Simulation summary

Calculations on CaCuO2 (Cmcm, orthorhombic) with r2SCAN and HSE06 yield a band center of the strongest IR absorption of 520 1/cm, an integrated intensity of the strongest infrared absorption band of 745 km/mol, a summed IR intensity ΣI_IR of 2262 km/mol and a highest polar LO phonon frequency of 697 1/cm. Calculations on luzonite-type InGa3N4 with r2SCAN meta-GGA yield a band center of the strongest IR absorption of 516 1/cm, an integrated intensity of the strongest infrared absorption band of 7414 km/mol, a summed IR intensity ΣI_IR of 7463 km/mol and a highest polar LO phonon frequency of 688 1/cm. With r2SCAN+rVV10 and r2SCAN, we obtain for vacancy-ordered double perovskite Cs2TeCl6 a band center of the strongest IR absorption of 241 1/cm, an integrated intensity of the strongest infrared absorption band of 1380 km/mol, a summed IR intensity ΣI_IR of 1514 km/mol and a highest polar LO phonon frequency of 290 1/cm. With r2SCAN+rVV10 and r2SCAN, we obtain for SeS (C2, monoclinic) a band center of the strongest IR absorption of 539 1/cm, an integrated intensity of the strongest infrared absorption band of 23.1 km/mol, a summed IR intensity ΣI_IR of 32.6 km/mol and a highest polar LO phonon frequency of 543 1/cm. With r2SCAN+U and HSE06, we obtain for Sr2YNi2AlO7 (Ima2) a band center of the strongest IR absorption of 336 1/cm, an integrated intensity of the strongest infrared absorption band of 958 km/mol, a summed IR intensity ΣI_IR of 8299 km/mol and a highest polar LO phonon frequency of 889 1/cm. Calculations on WMoTe3Se (P-6m2, hexagonal) with r2SCAN+rVV10 and r2SCAN yield a band center of the strongest IR absorption of 241 1/cm, an integrated intensity of the strongest infrared absorption band of 284 km/mol, a summed IR intensity ΣI_IR of 382 km/mol and a highest polar LO phonon frequency of 296 1/cm. With r2SCAN and PBEsol+U, we obtain for Sr2Cu2CoO2S2 (I4/mmm) a band center of the strongest IR absorption of 323 1/cm, an integrated intensity of the strongest infrared absorption band of 1259 km/mol, a summed IR intensity ΣI_IR of 4251 km/mol and a highest polar LO phonon frequency of 579 1/cm. With r2SCAN+U and HSE06, we obtain for LiMnP3O9 (P212121, orthorhombic) a band center of the strongest IR absorption of 960 1/cm, an integrated intensity of the strongest infrared absorption band of 1185 km/mol, a summed IR intensity ΣI_IR of 9892 km/mol and a highest polar LO phonon frequency of 1309 1/cm. With r2SCAN and HSE06, we obtain for Gd4Zr3O12 (P-1, triclinic) a band center of the strongest IR absorption of 257 1/cm, an integrated intensity of the strongest infrared absorption band of 2120 km/mol, a summed IR intensity ΣI_IR of 19887 km/mol and a highest polar LO phonon frequency of 720 1/cm. Calculations on BaY2S4 (Cmcm, orthorhombic) with r2SCAN+rVV10 and r2SCAN yield a band center of the strongest IR absorption of 205 1/cm, an integrated intensity of the strongest infrared absorption band of 951 km/mol, a summed IR intensity ΣI_IR of 3724 km/mol and a highest polar LO phonon frequency of 365 1/cm. Calculations on Lu2MnSe4 spinel with r2SCAN+rVV10 and PBEsol+U yield a band center of the strongest IR absorption of 135 1/cm, an integrated intensity of the strongest infrared absorption band of 915 km/mol, a summed IR intensity ΣI_IR of 1654 km/mol and a highest polar LO phonon frequency of 237 1/cm. Calculations on Mg5CdS6 (C2/m) with r2SCAN meta-GGA yield a band center of the strongest IR absorption of 222 1/cm, an integrated intensity of the strongest infrared absorption band of 1998 km/mol, a summed IR intensity ΣI_IR of 6687 km/mol and a highest polar LO phonon frequency of 391 1/cm.